ZnO(11-20)/Ba3V2O8(0001) by r2SCAN+rVV10 => work of separation 0.805 J/m^2, shortest interfacial contact distance 2.03 Å, interfacial dipole shift 2.61 eV